| compound | theory | formation energy from the elements [eV/atom] | experiment |
|---|---|---|---|
| delta-YH2 | DFT-r2SCAN | -0.80 | formation enthalpy = -228 kJ/mol |